Simulation summary

Task: estimate the rev-vdW-DF2 result for the band of the antisymmetric C-H stretch of CH2 bonded to C and N (2 modes per cell) at the reacting site after the step O-SiMe3* + SiH2(NEt2)2 → O-SiH2(NEt2)* + SiMe3(NEt2) (earlier: SiMe3(NMe2) binds at O-H and loses NMe2 as HNMe2) on α-cristobalite SiO2(101) with 4.9 single silanols per nm² (1.6 nm² cell) (remark: such values missed their lab check in r2SCAN+rVV10; the product may have lower forms).
Answer: harmonic wavenumber (intensity-weighted mean) 2983 cm-1

Q: What does rev-vdW-DF2 give for the band of the symmetric stretch of H bonded to Ge and Si (one mode per cell) at the reacting site after the step Ge2H6(g) → Ge2H5* + H* (at the two atoms of one dimer (bare Ge and bare Ge)) on bare Si(001)-2×1 (2.4 nm² surface cell) (remark: the product may have lower forms)?
A: The harmonic wavenumber is 878 cm-1.

Q: What does PBEsol give for the band of the twist of NH2 bonded to Hf and Si (mixed with the rock of NH2 bonded to Hf and Si; the lower in wavenumber of 2 such; one mode per cell) at the reacting site after the step N-H* + N-HfCl3* → (N)2HfCl2* + HCl (earlier: HfCl4 binds at N-H and loses Cl as HCl) on β-Si3N4(0001) with NH2 and NH coverages of 6.0 and 6.0 nm⁻² (1.5 nm² surface cell) (remark: such values missed their lab check in r2SCAN+rVV10; another conformer than in r2SCAN+rVV10; the product may have lower forms)?
A: The harmonic wavenumber is 850 cm-1.

Q: What does rev-vdW-DF2 give for the band of the bend of OH bonded to Ga and W (the highest in wavenumber of 3 such; 2 modes per cell) at the reacting site after the step O-WF5* + H2O → O-WF4(OH)* + HF (earlier: WF6 binds at O-H and loses F as HF) on InGaZnO4 (amorphous, surface OH: 6.9 nm⁻²) (1.2 nm² surface cell) (remark: such values missed their lab check in r2SCAN+rVV10; one small patch, and a learned potential made the glass; the product may have lower forms)?
A: The harmonic wavenumber (intensity-weighted mean) is 913 cm-1.

Q: What does PBEsol give for the band of the C-H stretch of CH2 bonded to three Mo (the higher in wavenumber of 2 such; one mode per cell) at the reacting site after the step Me* → CH2* + H* (earlier: Me is adsorbed alone) on Mo(110) with no preadsorbed species (1.1 nm² surface cell) (remark: such values missed their lab check in r2SCAN+rVV10; the product may have lower forms)?
A: The harmonic wavenumber is 2973 cm-1.

Q: What does HSE06 at r2SCAN's lattice give for the Si_{Hf}-C_{O} complex in hafnium(IV) oxide (Pca21) (charge +1, at a 4-fold site of O, C1 symmetry, local vibrational mode: the 3rd highest of 4) (remark: its lab check passed, but had no case like this)?
A: The harmonic wavenumber is 857 cm-1.

Task: estimate the PBEsol result for the band of the Si-H stretch of SiH2 bonded to C and Si (2 modes per cell) at the reacting site after the step SiH3CH3(g) → SiH2CH3* + H* (at the two atoms of one dimer (bare Si and bare Si)) on clean Si0.25Ge0.75(001)-2×1 (2.5 nm² cell) (remark: the product may have lower forms).
Answer: harmonic wavenumber (intensity-weighted mean) 2118 cm-1

Q: What does rev-vdW-DF2 give for the band of the symmetric C-H stretch of CH3 bonded to Si (3 modes per cell) at the reacting site after the step O-H* + SiMe3(NMe2) → O-SiMe3* + HNMe2 on hydroxylated α-Al2O3(1-102), with 4.1 terminal OH and 4.1 bridging OH per nm² (1.2 nm² cell) (remark: such values missed their lab check in r2SCAN+rVV10; the product may have lower forms)?
A: The harmonic wavenumber (intensity-weighted mean) is 2910 cm-1.

Task: estimate the r2SCAN result for Mg on Si's site next to Sc on Si's site in 4H-SiC (P63mc) (4H polytype, charge -1, Cs symmetry, local vibrational mode: the 3rd highest of 3, mostly of atoms other than the defect's Mg, in a phonon gap) (remark: its lab check passed, but had no case like this; the ground state's spin is unsure).
Answer: harmonic wavenumber 664 cm-1, harmonic wavenumber (²⁶Mg in place of ²⁴Mg at the defect's Mg) 663 cm-1 and harmonic wavenumber (¹³C in place of ¹²C at a C 2.10 Å from the defect's Mg) 649 cm-1

Task: estimate the PBEsol result for the band of the symmetric Rh-C stretch of CH3 bonded to two Rh (one mode per cell) at the reacting site after the step OMe* → O* + CH3* (earlier: OMe is adsorbed alone) on Rh(111) with no preadsorbed species (1.0 nm² surface cell) (remark: such values missed their lab check in r2SCAN+rVV10; the product may have lower forms).
Answer: harmonic wavenumber 450 cm-1

Task: estimate the r2SCAN result for the C_{O}-Al_{Zr} complex in ordered Hf0.5Zr0.5O2 (Pc) (polar orthorhombic phase, Hf and Zr in alternate (001) planes, charge +3, at a 3-fold site of O, C1 symmetry, local vibrational mode: the 3rd highest of 3) (remark: its lab check passed, but had no case like this; may lie within the host's longitudinal optical band).
Answer: harmonic wavenumber 807 cm-1 and harmonic wavenumber (¹³C in place of ¹²C at the defect's C) 802 cm-1

Q: What does r2SCAN+rVV10 give for the band of the wag of NH2 bonded to Ga (mixed with the rock of NH2 bonded to Ga; the higher in wavenumber of 2 such; one mode per cell) at the reacting site after the step N-H* + HfCl4 → N-HfCl3* + HCl on GaN(10-10) with all Ga on-top sites singly occupied by NH2 and all N on-top sites by H (1.0 nm² surface cell) (remark: the product may have lower forms)?
A: The harmonic wavenumber is 742 cm-1 and the harmonic wavenumber with D in place of H is 551 cm-1.

Q: What does r2SCAN+rVV10 give for a gain peak (mostly the antisymmetric C-H stretch of CH3 bonded to Si) in the infrared difference spectrum (after less before, reacting groups only, field normal to the surface, 20 cm-1 line width) of the step SiMe3(NMe2) → SiMe3* + NMe2* on bare W(110) (1.1 nm² cell) (remark: such values missed their lab check in r2SCAN+rVV10; the product may have lower forms)?
A: The harmonic wavenumber is 3082 cm-1.